Computed values

formula	symmetry	theory	result
CrCaKBr₆	P3̄1c, #163	r²SCAN+U+rVV10	per-atom electron population of the occupied K(3p) states 6.0; occupied K 3p band center relative to the valence band maximum -11.81 eV; per-atom electron population of the occupied Cr(3d) states 4.5; occupied Cr 3d band center relative to the valence band maximum -1.96 eV; per-atom electron population of the occupied Br(4p) states 5.6; occupied Br 4p band center relative to the valence band maximum -1.31 eV
OsGdSr₂O₆	P2₁/c, #14	r2SCAN meta-GGA	per-atom electron population of the occupied O(2p) states 5.0; occupied O 2p band center relative to the valence band maximum -3.44 eV